r²SCAN gives V_O + 2 F near the amorphous HfO$_2$/amorphous SiO$_2$ interface, model 2 (0.3 Å deep in a-HfO$_2$, measured from interface 1) (remark: one site in one model; not checked against measurements) a binding energy (positive if bound) relative to 2 separate atoms of interstitial F 5.5 Å into the amorphous SiO2 (Fermi level at the CBM of amorphous HfO2) of 1.82 eV.